DFT results

When orthorhombic Ba<sub>3</sub>Sr<sub>5</sub>Mg (Imm2, No. 44) is calculated with PBEsol, the average volume per atom is 50 A^3/atom.
When MoSTe (Imm2) is calculated with r²SCAN+rVV10, the average volume per atom is 22 A^3/atom.
When tetragonal PtIn<sub>4</sub>Ga (P4/mmm, No. 123) is calculated with PBEsol, the average volume per atom is 23 A^3/atom.
We ran PBEsol on triclinic RbCaVI<sub>5</sub>Cl (P1, No. 1) and found that its average volume per atom is 40 A^3/atom.
When hexagonal ZnWN<sub>2</sub> (P6<sub>3</sub>/mmc, No. 194) is calculated with r²SCAN, the average volume per atom is 10 A^3/atom.
When orthorhombic La<sub>3</sub>ZnCd<sub>2</sub>Ga<sub>9</sub> (F222, No. 22) is calculated with r²SCAN, the average volume per atom is 21 A^3/atom.
When tetragonal SrIr<sub>2</sub>As<sub>2</sub> (I4/mmm, No. 139) is calculated with PBEsol, the average volume per atom is 20 A^3/atom.
We ran HSE06 on Mo3W5Cr (Imm2) and found that its average volume per atom is 15 A^3/atom.
When monoclinic Pd<sub>2</sub>Pt<sub>2</sub>Ni<sub>4</sub>SiGe<sub>3</sub> (Pm, No. 6) is calculated with MACE-MPA-0 (machine-learned potential), the average volume per atom is 14 A^3/atom.
When Fe6NiPtN2 (Fm-3m) is calculated with PET-OMat-S (machine-learned potential), the average volume per atom is 11 A^3/atom.
When triclinic HgPF<sub>6</sub>Br (P1, No. 1) is calculated with r²SCAN+D3(BJ), the average volume per atom is 16 A^3/atom.
When tetragonal Ti<sub>3</sub>VRh<sub>4</sub> (I4/mmm, No. 139) is calculated with r²SCAN, the average volume per atom is 15 A^3/atom.
When monoclinic InAl<sub>4</sub>As<sub>2</sub>Sb<sub>3</sub> (Cm, No. 8) is calculated with PBEsol, the average volume per atom is 28 A^3/atom.
We ran PET-OMat-S (machine-learned potential) on trigonal Fe<sub>7</sub>Co<sub>2</sub> (P-3m1, No. 164) and found that its average volume per atom is 12 A^3/atom.
We ran PBEsol on cubic Ba<sub>2</sub>TiSnO<sub>6</sub> (Fm-3m, No. 225) and found that its average volume per atom is 13 A^3/atom.
When orthorhombic TiSi<sub>2</sub>C<sub>3</sub> (Imm2, No. 44) is calculated with HSE06, the average volume per atom is 11 A^3/atom.
When monoclinic SrCoTeO<sub>5</sub> (C2/c, No. 15) is calculated with HSE06, the average volume per atom is 14 A^3/atom.
When orthorhombic Zr<sub>2</sub>PdPtGe<sub>2</sub> (Pmc2<sub>1</sub>, No. 26) is calculated with MACE-MPA-0 (machine-learned potential), the average volume per atom is 17 A^3/atom.
When monoclinic CuAlSeS (Cc, No. 9) is calculated with MS0, the average volume per atom is 20 A^3/atom.
We ran LDA on monoclinic Ag<sub>2</sub>Au<sub>6</sub>Ga<sub>2</sub>Sb (Cm, No. 8) and found that its average volume per atom is 17 A^3/atom.
We ran HSE06 on rhombohedral VRu<sub>3</sub>Te<sub>6</sub> (R-3, No. 148) and found that its average volume per atom is 22 A^3/atom.
We ran PET-OMat-S (machine-learned potential) on NbRuRhAl (P4mm) and found that its average volume per atom is 15 A^3/atom.
When Mn4PSb2As (Pm) is calculated with MACE-MPA-0 (machine-learned potential), the average volume per atom is 16 A^3/atom.
We ran GAM on monoclinic Cs<sub>2</sub>Hg<sub>2</sub>Br<sub>2</sub>I<sub>3</sub>Cl (Pm, No. 6) and found that its average volume per atom is 49 A^3/atom.